Computed values

Task: estimate the HSE03 result for Hf_V in paramontroseite VO₂ (Pnma) (substitution level 1/8).
Answer: M_tot per cell 7 μ_B

Task: estimate the mBEEF result for Lu_Ba (12-fold site) in Ba₃SrNb₂O₉ (P3̄m1) (substitution level 1/9).
Answer: M_tot per cell 0.999 μ_B and maximum atom-resolved spin moment 0.133 μ_B